DFT results

When AuLaPdSn₂ (space group P2₁/m) is calculated with r²SCAN, the absolute value of eQV_zz/h at the palladium nucleus is 16.9 MHz and the maximum palladium nuclear quadrupole resonance (NQR) frequency is 4.76 MHz.

When C16H13BrO2S (space group P-1) is calculated with r2SCAN+rVV10, the absolute value of eQV_zz/h at the bromine nucleus is 550 MHz and the maximum bromine nuclear quadrupole resonance (NQR) frequency is 276 MHz.

We ran r2SCAN+rVV10 on BaNa₂Sb₂Zn (space group Pmc2₁) and found that its absolute value of eQV_zz/h at the zinc nucleus is 9.09 MHz and its maximum zinc nuclear quadrupole resonance (NQR) frequency is 2.44 MHz.

When CsSrRhO3 (space group C2/m) is calculated with r²SCAN, the absolute value of eQV_zz/h at the strontium nucleus is 20.2 MHz and the maximum strontium nuclear quadrupole resonance (NQR) frequency is 3.30 MHz.

We ran r²SCAN on Ca₂Ga₄GePt₃ (space group P4̄m2) and found that its absolute value of eQV_zz/h at the germanium nucleus is 50.9 MHz and its maximum germanium nuclear quadrupole resonance (NQR) frequency is 8.48 MHz.

We ran r²SCAN on RuSbY₄ (space group C2/c) and found that its absolute value of eQV_zz/h at the antimony nucleus is 137 MHz and its maximum antimony nuclear quadrupole resonance (NQR) frequency is 40.8 MHz.

When C₆Cs₂FeN₆Na (space group P2₁/c) is calculated with r²SCAN, the absolute value of eQV_zz/h at the sodium nucleus is 0.554 MHz, the maximum sodium nuclear quadrupole resonance (NQR) frequency is 0.306 MHz, the zz component of the Fe electric-field-gradient tensor in its principal axis system is 12.0 ×10²¹ V/m² and the (V_xx − V_yy)/V_zz at the Fe site is 0.08.

We ran r2SCAN+rVV10 on RbS₃V (space group Cmc2₁) and found that its absolute value of eQV_zz/h at the vanadium nucleus is 3.18 MHz and its maximum vanadium nuclear quadrupole resonance (NQR) frequency is 0.664 MHz.